rev-vdW-DF2 run on α-cristobalite SiO2(101) with 4.9 single silanols per nm², band of the O-H stretch of OH bonded to B and Hf (mixed with the O-H stretch of weakly hydrogen-bonded OH bonded to Si; one mode per cell) at the reacting site after the step B-O-H* + HfCl4 → B-O-HfCl3* + HCl (earlier: BCl3 binds at O-H and loses Cl as HCl, then H2O replaces the grafted group's Cl with OH, releasing HCl (twice)), 1.6 nm² cell (remark: such values missed their lab check in r2SCAN+rVV10; the product may have lower forms) finished: harmonic frequency = 3636 cm-1
DFT-PBEsol run on OH-covered monoclinic HfO2(-111) (2.3 terminal OH nm⁻², 2.3 bridging OH nm⁻²), band of the Si-O stretch of O bonded to Hf and Si (one mode per cell) at the reacting site after the step O-H* + Si(nPr)Cl3 → O-Si(nPr)Cl2* + HCl, 1.3 nm² cell (remark: such values missed their lab check in r2SCAN+rVV10; the product may have lower forms) finished: harmonic frequency = 872 cm-1